DFT results

single adatom of Mo on the Ru(0001) substrate capped with one pseudomorphic Rh layer by RPBE (remark: not checked against measurements; the added element's arrangement is assumed) -> lowest hopping diffusion barrier 0.500 eV
a single Rh adatom on Mo(110) by r²SCAN+rVV10 (remark: this method missed its lab check on barriers) -> lowest hopping diffusion barrier 0.657 eV
single Mo adatom on the Cu(111) surface whose outermost layer is one-quarter Ga by RPBE (remark: not checked against measurements; the added element's arrangement is assumed) -> lowest hopping diffusion barrier 0.087 eV
single Mo atom adsorbed on a pseudomorphic Ag bilayer on W(110) by DFT-PBEsol (remark: not checked against measurements; the added element's arrangement is assumed) -> lowest hopping diffusion barrier 0.314 eV, adatom–surface atom exchange barrier, E$_{ex}$ 0.857 eV